Simulation summary

With HSE06 hybrid DFT, we obtain for zinc-blende BeSe [F-43m] (-1% biaxial strain in the (111) plane) a calculated smallest direct gap of 5.516 eV, a hole mass (harmonic mean over directions) of 0.353 m_e, an energy relative to the unstrained cell of 2.263 meV/atom and a mean in-plane stress, positive in tension of -2.058 GPa. Experimentally, unstrained BeSe (zincblende, F-43m) has a smallest direct gap of 5.5 eV (direct gap at zone centre). With PET-OMat-S (machine-learned potential), we obtain for LiHfIrSn [F-43m] a bulk modulus of 144 GPa. Calculations on thortveitite-type V2Zn2O7 (under biaxial strain of -4.5% in the (001) plane, other dimensions fixed) with r2SCAN meta-GGA yield a mean electron effective mass of 1.42 m_e. Calculations on TiZnGa [P63/mmc] with HSE06 hybrid DFT yield a formation energy of -0.36 eV/atom.